Within r2SCAN+U, Sr16Fe16O47 (space group I4/mmm) is found to have a magnetic moment of 0.84 μB per atom.
Ba2NbO3N (space group Cmcm) was studied in DFT-r2SCAN, where its magnetic moment equals 0.00 μB per atom.
the potassium bismuth copper sulfide KBi2CuS4 (space group No. 36) was studied in DFT-r2SCAN, where its magnetic moment equals 0.00 μB per atom.
Within r2SCANh, the sodium hydride NaH (space group No. 225) is found to have a magnetic moment of 0.00 μB per atom.
the titanium tin oxide Ti2SnO6 (space group No. 136) was studied in DFT-r2SCAN, where its magnetic moment equals 0.00 μB per atom.
cubic Laves phase YNi2 was studied in DFT-r2SCAN, where its magnetic moment equals 0.00 μB per atom.
Within DFT-r2SCAN, the strontium gallium oxide Sr5Ga6O14 (space group No. 14) is found to have a magnetic moment of 0.00 μB per atom.
the yttrium cobalt silicide YCo2Si2 (space group No. 139) was studied in DFT-r2SCAN, where its magnetic moment equals 0.00 μB per atom.